Calculated properties

Crystal & Space group & Case & Functional & Remark & Result \\
\hline
bixbyite In2O3 & Ia-3 & vacancy of In next to a vacancy of O, charge 0, spin 1/2, on the In site with 6 O at a mean 2.19 Å, about C1 symmetry, nucleus: In with 6 O at 2.05 to 2.28 Å, 2.28 Å from the atom with the most spin & DD-PBE0 on HSE06 geometries & this charge is never the stable one; the sign means little, as η is near 1 & quadrupole coupling eQVzz/h of ¹¹⁵In 204 MHz \\
monoclinic ZnGaInO$_{4}$ & P2/m, No. 10 & P dopant on an O site, Ga and Zn ordered in rows, charge +2, spin 1/2, on the O site with 2 Ga and 2 Zn at a mean 2.03 Å, about C1 symmetry, nucleus: In with 6 O at 2.06 to 2.38 Å, 3.06 Å from the atom with the most spin & r²SCAN on HSE06 geometries & this charge is never the stable one & quadrupole coupling eQVzz/h of ¹¹⁵In 202 MHz; net spin on the atom (in its Voronoi cell) 0.006 electrons \\